- 3C-silicon carbide in F-43m, hydrogen at an interstitial site complexed with a missing carbon atom, 3C polytype, charge +1, Cs but nearly C2v symmetry, atom: the defect's H, with 2 Si as neighbours: r2SCAN meta-GGA highest local vibrational mode (LVM) frequency with only this atom allowed to move 1474 1/cm, single-atom vibrational frequency along the axis of intermediate stiffness with all other atoms frozen 945 1/cm, Einstein-oscillator wavenumber ν̃_E for one atom vibrating along its axis of smallest force constant in an otherwise rigid lattice 890 1/cm
- monoclinic HfO2 in P21/c, S on O's site next to Sc on Hf's site, charge +3, at a 3-fold site of O, C1 symmetry, atom: the defect's S, with 2 O, 1 Sc and 4 Hf as neighbours: PBEsol at r2SCAN's lattice highest local vibrational mode (LVM) frequency with only this atom allowed to move 469 1/cm
- boron nitride (BN) in F-43m, missing boron atom complexed with carbon at the nitrogen position, charge 0, C3v symmetry, atom: the defect's C, with 3 B as neighbours: HSE06 at r2SCAN's lattice highest local vibrational mode (LVM) frequency with only this atom allowed to move 980 1/cm
- gallium nitride (GaN), native nitrogen interstitial complexed with phosphorus at the nitrogen position, charge -1, C1 symmetry, atom: the defect's N, with 1 P and 3 Ga as neighbours: r2SCAN meta-GGA highest local vibrational mode (LVM) frequency with only this atom allowed to move 850 1/cm, single-atom vibrational frequency along the axis of intermediate stiffness with all other atoms frozen 653 1/cm, Einstein-oscillator wavenumber ν̃_E for one atom vibrating along its axis of smallest force constant in an otherwise rigid lattice 414 1/cm
- baddeleyite (zirconium dioxide), aluminum at the zirconium position, charge -1, C1 symmetry, atom: the defect's Al, with 6 O as neighbours: r2SCAN meta-GGA highest local vibrational mode (LVM) frequency with only this atom allowed to move 397 1/cm, single-atom vibrational frequency along the axis of intermediate stiffness with all other atoms frozen 349 1/cm, Einstein-oscillator wavenumber ν̃_E for one atom vibrating along its axis of smallest force constant in an otherwise rigid lattice 286 1/cm